Computed values

Crystal, System, Theory, Remark, Stable charge with the Fermi level at the VBM of In0.5Ga0.5As [e], Stable charge with the Fermi level at the CBM of In0.5Ga0.5As [e]
As vacancy near the Al2O3/cation-terminated In0.5Ga0.5As(001) interface, "2.0 Å into the In0.5Ga0.5As from interface 1, the upper cation-terminated (001) face of In0.5Ga0.5As against Al2O3, site bonded to 2 Ga + 2 In", TASK, one site in one model; shallow levels aren't counted; includes a wider rearrangement of the stack, 1, -1